Computed values

Task: estimate the r²SCAN result for Mn4CuAlC2 [P-6m2, hexagonal].
Answer: DOS at the Fermi level 0.24 per eV per atom

Q: What does r²SCAN give for Ca3LaS4 [Cmmm]?
A: The nearest-neighbour Ca–S distance is 2.83 Å and the nearest-neighbour La–S distance is 2.90 Å.